{"formula": "oxygen vacancy (V_O) close to the interface between amorphous Al2O3 and amorphous SiO2", "case": "5.9 Å from interface 1 in a-SiO2, coordinated by 2 Si", "xc": "HSE06", "remark": "one site in one model; one charge is only metastable; not converged with the cell's size; this method missed its lab check; includes rebonding", "vertical charge transition level above the VBM of amorphous Al2O3 (charge -2 → -1) [eV]": 4.13, "Franck-Condon shift in the final state of the -2 → -1 charge transition [eV]": 1.96, "total mass-weighted displacement, -1/-2 [amu^½ Å]": 22.4}